crystal; space group; theory; remark; undoped Seebeck coefficient with scattering by density of states (300 K) [μV/K]; undoped Seebeck coefficient with scattering by density of states (600 K) [μV/K]; undoped Seebeck coefficient with scattering by density of states (900 K) [μV/K]
cubic La₄Ge₃; I-43d; HSE06 with spin–orbit coupling; -; 47; 46; 41
orthorhombic Sb₂SeS₂; Pnma; r²SCAN with spin–orbit coupling; The undoped crystal's own electrons and holes change the coefficient by 10 μV/K or more up to 10¹⁸ per cm³ at 600 K and up to 10¹⁹ at 900 K, and the second set's often at heavier doping and lower temperature too. Those values, of which some even have their sign reversed, hang on the gap, and on giving electrons and holes the same relaxation time. r2SCAN usually makes a gap too narrow. HSE06 gives these bands a gap of 0.73 eV; 668; 344; 184